AM05 gives ordered Sn0.75Si0.25C (No. 215) (remark: doubtful: it includes the strain energy of another functional's geometry) an E_mix (ref. SiC and SnC, both F-43m) of 62.34 meV/atom.